First-principles data

Q: What does ωB97M-V//ωB97X-D3(BJ) give for gaseous SnF2Br2 (name: dibromodifluorotin)?
A: The change in the cation's energy on relaxing from the neutral's geometry is -0.64 eV and the change in the anion's energy on relaxing from the neutral's geometry is -1.18 eV.

Q: What does r2SCAN+rVV10 give for SiCl4 on the bare dimer-reconstructed (100) surface of diamond, (2×1) with symmetric dimers (adsorbed without dissociation, 0.99/nm²) (remark: this method missed its lab check; a lower magnetic state wasn't used; at best metastable, as a reacted form is lower in r2SCAN+rVV10)?
A: The adsorption energy (negative if bound) is -0.44 eV.

Q: What does PBE0-D3(BJ)//ωB97X-D3(BJ) give for gaseous Mo(CO)3(CNMe) (name: tricarbonyl(methyl isocyanide)molybdenum) (remark: not checked against measurements)?
A: The adiabatic ionization energy is 7.27 eV, the vertical electron affinity is 0.92 eV, the adiabatic electron affinity is 1.27 eV and the anion vertical detachment energy is 1.87 eV.

Q: What does HSE06 give for AlN (wurtzite), Zn content 4.17% and Si content 4.17% of cation sites (no applied stress, one SQS realization with cell contents Al44Zn2Si2N48) (remark: this method missed its lab check)?
A: The calculated band gap (counting any defect levels) is 5.18 eV.